Calculated properties

heavily tantalum-doped SnO2 (P42/mnm) with 2.08% tin-site substitution (5.7×10²⁰ cm⁻³), periodically repeated neutral dopants, lattice constants fixed at the undoped r2SCAN values, no SOC
functional: r2SCAN meta-GGA
remark: not checked against measurements
mean energy of the second-lowest Ta d level in the conduction band (above the valence band edge): 4.36 eV
bottom of the second-lowest Ta d level in the conduction band (above the valence band edge): 4.08 eV
top of the second-lowest Ta d level in the conduction band (above the valence band edge): 4.60 eV
filling of the second-lowest Ta d level in the conduction band: 0.0 %
share on Ta of the second-lowest Ta d level in the conduction band: 59 %

SnO2 (P42/mnm) with Ta on 6.25% of the Sn sites (1.7×10²¹ cm⁻³), periodic array of neutral dopants, at the undoped r2SCAN lattice, no spin-orbit coupling
functional: LAK on r2SCAN geometries
remark: not checked against measurements; dopant states pin the Fermi level, so the carrier count is an estimate
mean energy of the second-lowest Ta d level in the conduction band (above the valence band edge): 3.78 eV
bottom of the second-lowest Ta d level in the conduction band (above the valence band edge): 3.68 eV
top of the second-lowest Ta d level in the conduction band (above the valence band edge): 3.82 eV
filling of the second-lowest Ta d level in the conduction band: 1 %
share on Ta of the second-lowest Ta d level in the conduction band: 64 %